Computed values

crystal	symmetry	method	remark	excess enthalpy over a mechanical mixture of F-43m SiGe and F-43m SiC [meV atom⁻¹]
Si2GeC	P-4m2	GGA-PBEsol	doubtful: the cell and its end members may not have kept one structure	436.7